First-principles data

Within rev-vdW-DF2, Sn$_{6}$SSe$_{5}$ [Amm2] (under biaxial strain of -2% in the (001) plane) is found to have a maximum first-shell bond length around tin of 2.989 angstrom and an out-of-plane strain normal to (001) of 0.703 %.

ordered Sn$_{0.25}$Ge$_{0.25}$Si$_{0.5}$O$_{2}$ [Cmmm] (under biaxial strain of +1.6% in the (001) plane) was studied in DFT (PBE), where its maximum first-shell bond length around tin equals 2.106 angstrom and its out-of-plane strain normal to (001) equals -0.918 %.

TiSnS4 [Imma] (at 3 GPa) was studied in DFT (PBEsol), where its maximum first-shell bond length around tin equals 2.576 angstrom and its ΔV/V$_{0}$ equals -5.984 %.

PbSnSSe [Pmm2] was studied in DFT (PBE), where its maximum first-shell bond length around tin equals 3.163 angstrom.